Calculated properties

When trigonal AlScN₂ (P3m1) (-1% biaxial strain in the (11-20) plane) is calculated with OFR2, the energy relative to the unstrained cell is 1.357 meV/atom and the mean in-plane stress, positive in tension is -2.353 GPa.
When tetragonal magnesium boron nitride (P4/mmm) (-1% uniaxial strain along [001]) is calculated with PET-OMAD-S (machine-learned potential), the energy relative to the unstrained cell is 0.823 meV/atom and the uniaxial stress, positive in tension is -2.396 GPa.
We ran PET-OMat-S (machine-learned potential) on cubic Ti₂MgO₄ (Fd3̄m) (+3% biaxial strain in the (110) plane, other dimensions held) and found that its energy relative to the unstrained cell is 20.34 meV/atom and its mean in-plane stress, positive in tension is 9.211 GPa.
We ran PBEsol on AcScTeO6 (P312) (+2% uniaxial strain along [0001], other dimensions held) and found that its energy relative to the unstrained cell is 2.370 meV/atom and its uniaxial stress, positive in tension is 2.964 GPa.
When tetragonal HgAg₂SiSe₄ (I4̄2m) (+2.25% shear strain between [110] and [001]) is calculated with PBEsol, the energy relative to the unstrained cell is 0.810 meV/atom and the shear stress is 0.460 GPa.
We ran rMS-RPBEl on tetragonal ZnCdMg₂O₄ (P4̄m2) (+1% biaxial strain in the (001) plane) and found that its energy relative to the unstrained cell is 0.692 meV/atom and its mean in-plane stress, positive in tension is 0.814 GPa.
When orthorhombic Bi₂Sr₂O₇ (Imma) (-0.8% uniaxial strain along [001]) is calculated with optB88-vdW, the energy relative to the unstrained cell is 0.483 meV/atom and the uniaxial stress, positive in tension is -1.205 GPa.
We ran PBEsol on triclinic In₃AlP₂AsSb (P1) (-1% uniaxial strain along [010]) and found that its energy relative to the unstrained cell is 0.449 meV/atom and its uniaxial stress, positive in tension is -0.532 GPa.
We ran LDA on cubic sodium antimonide (+0.75% biaxial strain in the (001) plane) and found that its energy relative to the unstrained cell is 0.058 meV/atom and its mean in-plane stress, positive in tension is 0.144 GPa.
When Cu2HgSnTe4 (I-42m) (+0.75% shear strain between [110] and [001]) is calculated with r2SCAN, the energy relative to the unstrained cell is 0.150 meV/atom and the shear stress is 0.209 GPa.
When monoclinic Rh₂Ba₂Si₃Ge₃ (C2) (-1.5% uniaxial strain along [001]) is calculated with PET-OMAD-S (machine-learned potential), the energy relative to the unstrained cell is 1.531 meV/atom and the uniaxial stress, positive in tension is -1.683 GPa.
When Pb2Ge2STe3 (R3m) (+3.6% biaxial strain in the (0001) plane) is calculated with PBEsol, the energy relative to the unstrained cell is 16.62 meV/atom and the mean in-plane stress, positive in tension is 2.559 GPa.
We ran rVV10 on triclinic Sn₂PtPdS₈ (P1̄) (+3.6% biaxial strain in the (100) plane, other dimensions held) and found that its energy relative to the unstrained cell is 28.28 meV/atom and its mean in-plane stress, positive in tension is 5.438 GPa.
We ran PET-OMat-S (machine-learned potential) on rhombohedral AlGaN₂ (R3m) (+0.5% uniaxial strain along [11-20]) and found that its energy relative to the unstrained cell is 0.287 meV/atom and its uniaxial stress, positive in tension is 1.557 GPa.
We ran r2SCAN on tetragonal CdMgSe₂ (P4̄m2) (-1.5% biaxial strain in the (100) plane) and found that its energy relative to the unstrained cell is 2.977 meV/atom and its mean in-plane stress, positive in tension is -1.147 GPa.
When tetragonal SnSi₆C (P4̄2m) (+2.4% biaxial strain in the (001) plane) is calculated with MACE-MPA-0 (machine-learned potential), the energy relative to the unstrained cell is 6.385 meV/atom and the mean in-plane stress, positive in tension is 2.277 GPa.
When wurtzite cadmium selenide (+2% biaxial strain in the (10-10) plane) is calculated with r2SCAN, the energy relative to the unstrained cell is 4.573 meV/atom and the mean in-plane stress, positive in tension is 1.385 GPa.
We ran MACE-MPA-0 (machine-learned potential) on monoclinic InHg₂CuTe₄ (Cm) (+2.4% biaxial strain in the (010) plane) and found that its energy relative to the unstrained cell is 7.287 meV/atom and its mean in-plane stress, positive in tension is 1.422 GPa.
We ran r2SCAN on 4H-zinc sulphide (-1% uniaxial strain along [11-20]) and found that its energy relative to the unstrained cell is 0.603 meV/atom and its uniaxial stress, positive in tension is -0.986 GPa.
When Sc3In3Ga2N8 (P2/m) (+2.4% biaxial strain in the (010) plane, other dimensions held) is calculated with r2SCAN (remark: doubtful: two programs disagree under PBEsol), the energy relative to the unstrained cell is 18.62 meV/atom.
When tetragonal AlCo₂FeC (P4/mmm) (+1% biaxial strain in the (100) plane) is calculated with MACE-MPA-0 (machine-learned potential), the energy relative to the unstrained cell is 2.729 meV/atom and the mean in-plane stress, positive in tension is 4.100 GPa.
When hexagonal AuLuGe (P6₃mc) (+2% uniaxial strain along [1-100]) is calculated with PET-OMAD-S (machine-learned potential), the energy relative to the unstrained cell is 2.349 meV/atom and the uniaxial stress, positive in tension is 1.916 GPa.
When alpha-B (R-3m) (+2.25% uniaxial strain along [11-20]) is calculated with MACE-MPA-0 (machine-learned potential), the energy relative to the unstrained cell is 2.640 meV/atom and the uniaxial stress, positive in tension is 5.020 GPa.
When rhombohedral HgMgS₂ (R3̄m) (+1% biaxial strain in the (0001) plane) is calculated with PET-OMAD-S+D3(BJ) (machine-learned potential), the energy relative to the unstrained cell is 1.090 meV/atom and the mean in-plane stress, positive in tension is 0.741 GPa.